With DFT (LDA), we obtain for the (110) half-Heusler HfRhAs surface (t<sub>film</sub> = 8.5 Å) a work function of 4.27 eV.
With DFT (LDA), we obtain for a neutral S vacancy (next to 1 Ni) in a sheet of NiTa2S6 (27-atom cell, from the pure elements) (remark: doubtful: it includes the strain energy of another functional's geometry) a defect formation energy of 2.69 eV.